{"formula": "α-cristobalite SiO2(101) with a single-silanol density of 4.9 nm⁻²", "case": "band of the antisymmetric B-Cl stretch of Cl bonded to B (mixed with the skeletal bend at B bonded to two Cl and O; one mode per cell) at the reacting site after the step O-SiMe3* + BCl3 → O-BCl2* + SiMe3Cl (earlier: SiMe3(NMe2) binds at O-H and loses NMe2 as HNMe2), 1.6 nm² surface cell", "xc": "GGA-PBEsol", "remark": "the product may have lower forms", "⟨d⟩ of the stretching bonds [Å]": 1.752}